{"formula": "bare m-HfO₂(1̄11) with adsorbed H₂S", "case": "non-dissociative adsorption, θ = 0.76 nm⁻²", "xc": "r2SCAN+rVV10 in VASP", "remark": "not checked against measurements; at best metastable, as a reacted form is lower in r2SCAN+rVV10", "adsorption energy (negative if bound) [eV]": -0.92}
{"formula": "Cl adatom on clean Mo(110)", "case": "coverage of 0.89 nm⁻²", "xc": "RPBE", "remark": "the same calculation in r2SCAN+rVV10 missed its lab check", "adsorption energy (negative if bound) [eV]": -3.87, "adsorption energy referenced to half a gas-phase Cl₂ molecule [eV]": -2.58}
{"formula": "pyridine adsorbed on Si(111), with one Cl on each top Si atom", "case": "non-dissociative adsorption, θ = 0.87 nm⁻²", "xc": "r2SCAN+rVV10", "remark": "not checked against measurements", "adsorption energy (negative if bound) [eV]": -0.31}
{"formula": "MeSH adsorbed on α-cristobalite SiO2(101) with 2.4 OSiMe3 and 2.4 OH per nm²", "case": "non-dissociative adsorption, θ = 0.61 nm⁻²", "xc": "RPBE-D3//r2SCAN+rVV10", "remark": "not checked against measurements; distant slab atoms move, so it may depend on the cell's size; one of several forms of this termination", "adsorption energy (negative if bound) [eV]": -0.45}
{"formula": "O atom adsorbed on the amorphous Al₂O₃ surface at 7.2 OH/nm²", "case": "coverage of 0.90 nm⁻²", "xc": "RPBE-D3//r2SCAN+rVV10", "remark": "not checked against measurements; one small patch, and a learned potential made the glass; the surface is metastable, as it has a lower form; at best metastable, as a reacted form is lower in r2SCAN+rVV10; a bond of the surface opens", "adsorption energy (negative if bound) [eV]": -1.75, "adsorption energy referenced to half a gas-phase O₂ molecule [eV]": 1.15}
{"formula": "SiMe2Cl2 adsorbed on bare Ru(0001)", "case": "non-dissociative adsorption, θ = 0.99 nm⁻²", "xc": "vdW-DF2", "remark": "the same calculation in r2SCAN+rVV10 missed its lab check; at best metastable, as a reacted form is lower in r2SCAN+rVV10", "adsorption energy (negative if bound) [eV]": -0.45}